First-principles data

compound  symmetry  method  B_0 [GPa]  experiment
γ-Ni31Si12  -  DFT-PBEsol  226  -
cubic Sc2O3  Ia-3  optB86b-vdW  176  bulk modulus = 154 GPa